Calculated properties

HSE06+D3(BJ) gives orthorhombic S in Pnnm, No. 58 (-1.5% biaxial strain in the (001) plane) a calculated band gap of 3.14 eV. In the lab, unstrained S (native sulfur, Fddd) shows a band gap of 2.6 eV (approximate).